- InPtRhSc, (100) thin film, roughly 11 Å in thickness, outermost In sites occupied by Ga: r²SCAN electron work function 4.0 eV
- (0 1 0) TiSi2-type titanium digermanide surface, thickness t = 4.3 Å: LDA electron work function 4.7 eV
- Fe3SnGe in R-3m, (10-11) surface, 17.0 Å film: r²SCAN (remark: doubtful) electron work function 4.6 eV
- SrCaSi4 in P-3m1, (11-20) surface, 7.8 Å film: r²SCAN electron work function 3.5 eV